Computed values

rhombohedral SnMgAs2 (R3m), +0.75% uniaxial strain parallel to [11-20] by PET-MAD-S 1.6 (machine-learned potential) → atomic volume 27.9 Å³ per atom
ThO2 (Fm-3m), +5.4% shear strain between [001] and [110] by r2SCAN → avg. NN distance rNN 2.376 angstrom, minimum distance from O to its nearest neighbors 2.376 angstrom, longest O bond length in the first coordination shell 2.478 angstrom
tetragonal Cd2STe (P-4m2), +0.5% isotropic strain within the (110) plane by Stillinger-Weber (force field) → min. optical phonon freq. at Γ (imag. as negative) 100.9 cm^-1
cubic TlCsF3 (Fm-3m), +0.8% isotropic strain within the (110) plane by PBEsol → total energy per atom referenced to zero strain 0.260 meV per atom, mean in-plane normal stress in the tension-positive convention 0.293 GPa
cubic perovskite AlLaO3, [001]–[110] shear strain: +2.25% by PET-MAD-S 1.6 (machine-learned potential) → total energy per atom referenced to zero strain 2.876 meV per atom, shear stress 3.751 GPa
tetragonal CdAu6Li (P4/mmm) by SevenNet-0 (machine-learned potential) → min. optical phonon freq. at Γ (imag. as negative) 32.80 cm^-1
trigonal AlAsO4 (P3121), (0001) in-plane biaxial strain of +4.5%, no out-of-plane cell relaxation by PBEsol (remark: doubtful) → hole effective mass mh* harmonically averaged over directions 3.528 mₑ
zincblende BiGa by LDA → density of electronic states g(E) within roughly 0.2 eV on either side of the Fermi level 0.101 states/eV per atom, Voigt–Reuss–Hill shear modulus 22.76 GPa, E_Hill 58.56 GPa, single-crystal elastic constant C11 66.00 GPa, single-crystal elastic constant C12 35.62 GPa, single-crystal elastic constant C44 29.85 GPa